Calculated properties

[r²SCAN+rVV10 with HSE06 band edges] ZnTe (F-43m), Cr on Zn's site, with the pure elements as reservoirs (remark: not checked against measurements): formation energy with Fermi level in mid gap = 1.20 eV, most stable charge with Fermi level in mid gap = 0.00 e